1. interstitial H in amorphous InGaZnO4 of low density (5.24 g/cm³), 168-atom sample no. 6: r2SCAN + transition-state theory (remark: a learned potential made the glass; the activation energy is too high, to judge by measurements) log₁₀(D / cm² s⁻¹) at 100 °C for EF = E_CBM, including trapping at q = -1 -21.3, log₁₀(D / cm² s⁻¹) at 200 °C for EF = E_CBM, including trapping at q = -1 -17.1, log₁₀(D / cm² s⁻¹) at 300 °C for EF = E_CBM, including trapping at q = -1 -14.3, log₁₀(D / cm² s⁻¹) at 400 °C for EF = E_CBM, including trapping at q = -1 -12.4